L21 TiCo$_2$Al, +1% axial strain in the [001] direction; EAM (force field); volume: 13.8 Å3/atom
SnBeS$_2$ (space group #166), pressure: 1.5 GPa; PET-MAD-S 1.6 (machine-learned potential); volume: 17.5 Å3/atom
HgPb$_4$S$_5$ (space group #166); vdW-DF-cx; volume: 25.2 Å3/atom
PtV$_2$Se$_6$ (space group #12), in the ferromagnetic phase; r2SCAN+D3(BJ); volume: 20.7 Å3/atom